Simulation summary

We ran PBE0-D3(BJ)//ωB97X-D3(BJ) on the gas-phase ion-pair formation e⁻ + Se(OH)(OtBu) → Se(OtBu)⁺ + OH⁻ + e⁻ (remark: not checked against measurements) and found that its thermochemical threshold Eth(0 K) is 9.35 eV.
When the gas-phase dissociative ionization e⁻ + AsH(NEtMe)2 → AsH(NEtMe) + NEtMe⁺ (rearranged) + 2 e⁻ is calculated with PBE0-D3(BJ)//ωB97X-D3(BJ) (remark: not checked against measurements), the thermochemical threshold Eth(0 K) is 7.43 eV.
We ran ωB97M-V//ωB97X-D3(BJ) on the gas-phase ion-pair formation e⁻ + ScCl3(py) → ScCl3⁻ + pyridine⁺ + e⁻ (py: pyridine) (remark: not checked against measurements) and found that its thermochemical threshold Eth(0 K) is 8.91 eV.
We ran r2SCAN-D4//ωB97X-D3(BJ) on the gas-phase dissociative electron attachment e⁻ + ZrCl3(hmds) → ZrCl2(hmds)⁻ + Cl (hmds: bis(trimethylsilyl)amido) (remark: not checked against measurements) and found that its thermochemical threshold Eth(0 K) is 4.13 eV.
We ran CCSD(T)//ωB97X-D3(BJ) on the gas-phase dissociative ionization e⁻ + RuCpH(CO) → RuCpH + CO⁺ + 2 e⁻ (remark: not checked against measurements; some of this molecule's thresholds have a large triples correction) and found that its thermochemical threshold Eth(0 K) is 16.11 eV.
When the gas-phase dissociative electron attachment e⁻ + LaPhCl2 → LaPhCl + Cl⁻ is calculated with CCSD(T)//ωB97X-D3(BJ) (remark: not checked against measurements), the thermochemical threshold Eth(0 K) is 1.75 eV.
When the gas-phase ion-pair formation e⁻ + V(vinyl)4 → V(vinyl)3⁺ (rearranged) + C2H3⁻ + e⁻ is calculated with r2SCAN-D4//ωB97X-D3(BJ) (remark: not checked against measurements), the thermochemical threshold Eth(0 K) is 8.05 eV.
When the gas-phase ion-pair formation e⁻ + Zr(iPr)Cl3 → ZrCl3⁻ + iPr⁺ + e⁻ is calculated with CCSD(T)//ωB97X-D3(BJ) (remark: not checked against measurements; a ground state's spin is unsure), the thermochemical threshold Eth(0 K) is 8.71 eV.
We ran PBE0-D3(BJ)//ωB97X-D3(BJ) on the gas-phase DI process e⁻ + MoO2Cl2(C4H8O) → MoO2Cl(C4H8O)⁺ + Cl + 2 e⁻ (thf: tetrahydrofuran) (remark: not checked against measurements) and found that its thermochemical threshold Eth(0 K) is 10.32 eV.